First-principles data

isolated neutral Pd–W atom pair, lowest-energy state found, with respect to the isolated atoms; scalar-relativistic Hartree-Fock (remark: not checked against measurements; lacks spin-orbit coupling, which matters here); interatomic potential energy U(r) at r = 1.1 Å 147.1 eV; interatomic potential energy U(r) at r = 1.2 Å 91.69 eV; interatomic potential energy U(r) at r = 1.3 Å 57.92 eV; interatomic potential energy U(r) at r = 1.4 Å 36.87 eV; interatomic potential energy U(r) at r = 1.5 Å 23.85 eV; interatomic potential energy U(r) at r = 1.6 Å 15.59 eV
isolated neutral I–Cs atom pair, lowest-energy state found, with respect to the isolated atoms; scalar-relativistic LDA (remark: not checked against measurements); interatomic potential energy U(r) at r = 0.8 Å 805.1 eV; interatomic potential energy U(r) at r = 0.9 Å 521.3 eV; interatomic potential energy U(r) at r = 1 Å 343.7 eV; interatomic potential energy U(r) at r = 1.1 Å 233.7 eV; interatomic potential energy U(r) at r = 1.2 Å 163.2 eV; interatomic potential energy U(r) at r = 1.3 Å 115.9 eV
an isolated pair of neutral V and Sr atoms, lowest electronic state found, relative to the separate atoms; scalar-relativistic PBE0 (remark: not checked against measurements); interatomic potential energy U(r) at r = 1.2 Å 52.16 eV; interatomic potential energy U(r) at r = 1.3 Å 34.27 eV; interatomic potential energy U(r) at r = 1.4 Å 22.60 eV; interatomic potential energy U(r) at r = 1.5 Å 14.94 eV; interatomic potential energy U(r) at r = 1.6 Å 9.826 eV; interatomic potential energy U(r) at r = 1.8 Å 4.188 eV
an isolated pair of neutral Ti and Ga atoms, lowest electronic state found, relative to the separate atoms; scalar-relativistic ωB97M-V (remark: not checked against measurements); interatomic potential energy U(r) at r = 1.2 Å 40.43 eV; interatomic potential energy U(r) at r = 1.3 Å 26.47 eV; interatomic potential energy U(r) at r = 1.4 Å 17.56 eV; interatomic potential energy U(r) at r = 1.5 Å 11.68 eV; interatomic potential energy U(r) at r = 1.6 Å 7.672 eV; interatomic potential energy U(r) at r = 1.8 Å 3.228 eV
isolated neutral Ni–Re atom pair, lowest-energy state found, with respect to the isolated atoms; scalar-relativistic CCSD(T) (remark: not checked against measurements; lacks spin-orbit coupling, which matters here); interatomic potential energy U(r) at r = 1.1 Å 84.76 eV; interatomic potential energy U(r) at r = 1.2 Å 51.12 eV; interatomic potential energy U(r) at r = 1.3 Å 30.89 eV; interatomic potential energy U(r) at r = 1.4 Å 18.64 eV; interatomic potential energy U(r) at r = 1.5 Å 10.89 eV; interatomic potential energy U(r) at r = 1.6 Å 6.072 eV
isolated neutral Na–Cs atom pair, lowest-energy state found, with respect to the isolated atoms; scalar-relativistic CCSD(T) (remark: not checked against measurements); interatomic potential energy U(r) at r = 1.2 Å 52.89 eV; interatomic potential energy U(r) at r = 1.3 Å 38.30 eV; interatomic potential energy U(r) at r = 1.4 Å 28.01 eV; interatomic potential energy U(r) at r = 1.5 Å 20.49 eV; interatomic potential energy U(r) at r = 1.6 Å 14.93 eV; interatomic potential energy U(r) at r = 1.8 Å 7.862 eV
an isolated pair of neutral C and Ni atoms, lowest electronic state found, relative to the separate atoms; scalar-relativistic CCSD(T) (remark: not checked against measurements); interatomic potential energy U(r) at r = 0.8 Å 50.85 eV; interatomic potential energy U(r) at r = 0.9 Å 27.83 eV; interatomic potential energy U(r) at r = 1 Å 14.51 eV; interatomic potential energy U(r) at r = 1.1 Å 6.571 eV; interatomic potential energy U(r) at r = 1.2 Å 1.656 eV; interatomic potential energy U(r) at r = 1.3 Å -1.322 eV
an isolated pair of neutral Tl and Pb atoms, lowest electronic state found, relative to the separate atoms; scalar-relativistic PBE0 (remark: not checked against measurements; lacks spin-orbit coupling, which matters here); interatomic potential energy U(r) at r = 1.2 Å 179.3 eV; interatomic potential energy U(r) at r = 1.3 Å 117.2 eV; interatomic potential energy U(r) at r = 1.4 Å 76.25 eV; interatomic potential energy U(r) at r = 1.5 Å 49.71 eV; interatomic potential energy U(r) at r = 1.6 Å 32.36 eV; interatomic potential energy U(r) at r = 1.8 Å 13.41 eV
isolated neutral Ca–Te atom pair, lowest-energy state found, with respect to the isolated atoms; scalar-relativistic r²SCAN (remark: not checked against measurements); interatomic potential energy U(r) at r = 0.6 Å 1035.1 eV; interatomic potential energy U(r) at r = 0.7 Å 614.7 eV; interatomic potential energy U(r) at r = 0.8 Å 390.0 eV; interatomic potential energy U(r) at r = 0.9 Å 259.2 eV; interatomic potential energy U(r) at r = 1 Å 177.1 eV; interatomic potential energy U(r) at r = 1.1 Å 122.0 eV
isolated neutral Mg–Ir atom pair, lowest-energy state found, with respect to the isolated atoms; scalar-relativistic LDA (remark: not checked against measurements); interatomic potential energy U(r) at r = 0.25 Å 8722.4 eV; interatomic potential energy U(r) at r = 0.3 Å 5560.2 eV; interatomic potential energy U(r) at r = 0.35 Å 3727.0 eV; interatomic potential energy U(r) at r = 0.4 Å 2598.0 eV; interatomic potential energy U(r) at r = 0.45 Å 1855.0 eV; interatomic potential energy U(r) at r = 0.5 Å 1343.6 eV
an isolated pair of neutral B and Y atoms, lowest electronic state found, relative to the separate atoms; scalar-relativistic MP2 (remark: not checked against measurements); interatomic potential energy U(r) at r = 1.5 Å 2.741 eV; interatomic potential energy U(r) at r = 1.6 Å 1.106 eV; interatomic potential energy U(r) at r = 1.8 Å -0.629 eV; interatomic potential energy U(r) at r = 2 Å -1.899 eV
an isolated pair of neutral Ne and Cs atoms, lowest electronic state found, relative to the separate atoms; scalar-relativistic PBE0 (remark: not checked against measurements); interatomic potential energy U(r) at r = 2 Å 2.786 eV; interatomic potential energy U(r) at r = 2.2 Å 1.352 eV; interatomic potential energy U(r) at r = 2.4 Å 0.651 eV; interatomic potential energy U(r) at r = 2.6 Å 0.317 eV; interatomic potential energy U(r) at r = 2.8 Å 0.160 eV; interatomic potential energy U(r) at r = 3 Å 0.085 eV
isolated neutral Be–Ta atom pair, lowest-energy state found, with respect to the isolated atoms; scalar-relativistic LDA (remark: not checked against measurements; lacks spin-orbit coupling, which matters here); interatomic potential energy U(r) at r = 1.3 Å 8.266 eV; interatomic potential energy U(r) at r = 1.4 Å 5.013 eV; interatomic potential energy U(r) at r = 1.5 Å 2.847 eV; interatomic potential energy U(r) at r = 1.6 Å 1.383 eV; interatomic potential energy U(r) at r = 1.8 Å -0.193 eV; interatomic potential energy U(r) at r = 2 Å -1.322 eV
isolated neutral F–Al atom pair, lowest-energy state found, with respect to the isolated atoms; scalar-relativistic r²SCAN (remark: not checked against measurements); interatomic potential energy U(r) at r = 0.1 Å 8851.7 eV; interatomic potential energy U(r) at r = 0.125 Å 6215.5 eV; interatomic potential energy U(r) at r = 0.15 Å 4596.7 eV; interatomic potential energy U(r) at r = 0.2 Å 2774.9 eV; interatomic potential energy U(r) at r = 0.25 Å 1788.9 eV; interatomic potential energy U(r) at r = 0.3 Å 1190.8 eV
isolated neutral Al–Sb atom pair, lowest-energy state found, with respect to the isolated atoms; scalar-relativistic CCSD(T) (remark: not checked against measurements); interatomic potential energy U(r) at r = 2 Å 0.270 eV; interatomic potential energy U(r) at r = 2.2 Å -0.933 eV; interatomic potential energy U(r) at r = 2.4 Å -1.492 eV
isolated neutral He–Te atom pair, lowest-energy state found, with respect to the isolated atoms; scalar-relativistic PBE0 (remark: not checked against measurements); interatomic potential energy U(r) at r = 0.8 Å 57.69 eV; interatomic potential energy U(r) at r = 0.9 Å 35.86 eV; interatomic potential energy U(r) at r = 1 Å 22.40 eV; interatomic potential energy U(r) at r = 1.1 Å 14.14 eV; interatomic potential energy U(r) at r = 1.2 Å 9.075 eV; interatomic potential energy U(r) at r = 1.3 Å 5.983 eV
isolated neutral He–Ir atom pair, lowest-energy state found, with respect to the isolated atoms; scalar-relativistic ωB97M-V (remark: not checked against measurements; lacks spin-orbit coupling, which matters here); interatomic potential energy U(r) at r = 2 Å 0.431 eV; interatomic potential energy U(r) at r = 2.2 Å 0.295 eV; interatomic potential energy U(r) at r = 2.4 Å 0.223 eV; interatomic potential energy U(r) at r = 2.6 Å 0.166 eV; interatomic potential energy U(r) at r = 2.8 Å 0.093 eV
isolated neutral Ti–Hf atom pair, lowest-energy state found, with respect to the isolated atoms; scalar-relativistic Hartree-Fock (remark: not checked against measurements; lacks spin-orbit coupling, which matters here); interatomic potential energy U(r) at r = 1 Å 137.7 eV; interatomic potential energy U(r) at r = 1.1 Å 88.42 eV; interatomic potential energy U(r) at r = 1.2 Å 57.65 eV; interatomic potential energy U(r) at r = 1.3 Å 37.71 eV; interatomic potential energy U(r) at r = 1.4 Å 24.88 eV; interatomic potential energy U(r) at r = 1.5 Å 16.50 eV
isolated neutral Se–Tl atom pair, lowest-energy state found, with respect to the isolated atoms; scalar-relativistic r²SCAN (remark: not checked against measurements); interatomic potential energy U(r) at r = 0.8 Å 612.6 eV; interatomic potential energy U(r) at r = 0.9 Å 376.1 eV; interatomic potential energy U(r) at r = 1 Å 233.0 eV
isolated neutral Mo–La atom pair, lowest-energy state found, with respect to the isolated atoms; scalar-relativistic PBE0 (remark: not checked against measurements); interatomic potential energy U(r) at r = 0.8 Å 639.7 eV; interatomic potential energy U(r) at r = 0.9 Å 404.6 eV; interatomic potential energy U(r) at r = 1 Å 258.3 eV; interatomic potential energy U(r) at r = 1.1 Å 163.3 eV; interatomic potential energy U(r) at r = 1.2 Å 103.6 eV; interatomic potential energy U(r) at r = 1.3 Å 64.97 eV
isolated neutral Co–La atom pair, lowest-energy state found, with respect to the isolated atoms; scalar-relativistic MP2 (remark: not checked against measurements; less sure, as one determinant describes the pair poorly; far from CCSD(T), as second order isn't enough); interatomic potential energy U(r) at r = 1.3 Å 23.72 eV; interatomic potential energy U(r) at r = 1.4 Å 10.81 eV; interatomic potential energy U(r) at r = 1.5 Å 2.630 eV; interatomic potential energy U(r) at r = 1.6 Å -2.416 eV; interatomic potential energy U(r) at r = 1.8 Å -6.985 eV; interatomic potential energy U(r) at r = 2 Å -6.836 eV
free pair of neutral krypton atoms, lowest-energy state found, with respect to the isolated atoms; scalar-relativistic Hartree-Fock (remark: the same calculation in r2SCAN missed its lab check on noble gases' repulsion below 80 eV); interatomic potential energy U(r) at r = 0.3 Å 8308.0 eV; interatomic potential energy U(r) at r = 0.35 Å 5637.0 eV; interatomic potential energy U(r) at r = 0.4 Å 3908.5 eV; interatomic potential energy U(r) at r = 0.45 Å 2804.5 eV; interatomic potential energy U(r) at r = 0.5 Å 2089.2 eV; interatomic potential energy U(r) at r = 0.6 Å 1153.1 eV
isolated neutral Zn–Tc atom pair, lowest-energy state found, with respect to the isolated atoms; scalar-relativistic CCSD(T) (remark: not checked against measurements); interatomic potential energy U(r) at r = 0.3 Å 8206.6 eV; interatomic potential energy U(r) at r = 0.35 Å 5523.1 eV; interatomic potential energy U(r) at r = 0.4 Å 3821.3 eV; interatomic potential energy U(r) at r = 0.45 Å 2734.3 eV; interatomic potential energy U(r) at r = 0.5 Å 2015.4 eV; interatomic potential energy U(r) at r = 0.6 Å 1063.7 eV
isolated neutral Mg–Tc atom pair, lowest-energy state found, with respect to the isolated atoms; scalar-relativistic CCSD(T) (remark: not checked against measurements); interatomic potential energy U(r) at r = 0.25 Å 5889.1 eV; interatomic potential energy U(r) at r = 0.3 Å 3837.5 eV; interatomic potential energy U(r) at r = 0.35 Å 2641.1 eV; interatomic potential energy U(r) at r = 0.4 Å 1898.9 eV; interatomic potential energy U(r) at r = 0.45 Å 1391.6 eV; interatomic potential energy U(r) at r = 0.5 Å 1016.7 eV
an isolated pair of neutral Zn and Xe atoms, lowest electronic state found, relative to the separate atoms; scalar-relativistic ωB97M-V (remark: not checked against measurements); interatomic potential energy U(r) at r = 3.5 Å 0.046 eV; interatomic potential energy U(r) at r = 3.75 Å 0.005 eV
an isolated pair of neutral Cu and Zr atoms, lowest electronic state found, relative to the separate atoms; scalar-relativistic CCSD(T) (remark: not checked against measurements; less sure, as one determinant describes the pair poorly); interatomic potential energy U(r) at r = 1.6 Å 6.603 eV; interatomic potential energy U(r) at r = 1.8 Å 2.024 eV; interatomic potential energy U(r) at r = 2 Å -0.159 eV
an isolated pair of neutral O and F atoms, lowest electronic state found, relative to the separate atoms; scalar-relativistic CCSD(T) (remark: not checked against measurements); interatomic potential energy U(r) at r = 0.07 Å 9411.2 eV; interatomic potential energy U(r) at r = 0.1 Å 5604.1 eV; interatomic potential energy U(r) at r = 0.125 Å 3927.1 eV; interatomic potential energy U(r) at r = 0.15 Å 2879.7 eV; interatomic potential energy U(r) at r = 0.2 Å 1714.7 eV; interatomic potential energy U(r) at r = 0.25 Å 1127.0 eV
isolated neutral H–Se atom pair, lowest-energy state found, with respect to the isolated atoms; scalar-relativistic PBE0 (remark: not checked against measurements); interatomic potential energy U(r) at r = 0.05 Å 6614.9 eV; interatomic potential energy U(r) at r = 0.07 Å 4147.8 eV; interatomic potential energy U(r) at r = 0.1 Å 2435.9 eV; interatomic potential energy U(r) at r = 0.125 Å 1702.1 eV; interatomic potential energy U(r) at r = 0.15 Å 1241.6 eV; interatomic potential energy U(r) at r = 0.2 Å 712.5 eV
an isolated pair of neutral H and Ni atoms, lowest electronic state found, relative to the separate atoms; scalar-relativistic CCSD(T) (remark: not checked against measurements); interatomic potential energy U(r) at r = 0.25 Å 396.4 eV; interatomic potential energy U(r) at r = 0.3 Å 255.3 eV; interatomic potential energy U(r) at r = 0.35 Å 169.2 eV; interatomic potential energy U(r) at r = 0.4 Å 115.1 eV; interatomic potential energy U(r) at r = 0.45 Å 80.14 eV; interatomic potential energy U(r) at r = 0.5 Å 56.93 eV
an isolated pair of neutral Ca and Ti atoms, lowest electronic state found, relative to the separate atoms; scalar-relativistic LDA (remark: not checked against measurements); interatomic potential energy U(r) at r = 1.8 Å 1.108 eV; interatomic potential energy U(r) at r = 2 Å -0.320 eV; interatomic potential energy U(r) at r = 2.2 Å -0.930 eV; interatomic potential energy U(r) at r = 2.4 Å -1.176 eV
isolated neutral V–Zn atom pair, lowest-energy state found, with respect to the isolated atoms; scalar-relativistic LDA (remark: not checked against measurements); interatomic potential energy U(r) at r = 1.2 Å 33.88 eV; interatomic potential energy U(r) at r = 1.3 Å 21.79 eV; interatomic potential energy U(r) at r = 1.4 Å 14.10 eV; interatomic potential energy U(r) at r = 1.5 Å 9.097 eV; interatomic potential energy U(r) at r = 1.6 Å 5.773 eV; interatomic potential energy U(r) at r = 1.8 Å 2.010 eV
isolated neutral Sr–Sb atom pair, lowest-energy state found, with respect to the isolated atoms; scalar-relativistic MP2 (remark: not checked against measurements); interatomic potential energy U(r) at r = 0.9 Å 371.3 eV; interatomic potential energy U(r) at r = 1 Å 242.2 eV; interatomic potential energy U(r) at r = 1.1 Å 163.5 eV; interatomic potential energy U(r) at r = 1.2 Å 112.7 eV; interatomic potential energy U(r) at r = 1.3 Å 78.18 eV; interatomic potential energy U(r) at r = 1.4 Å 54.23 eV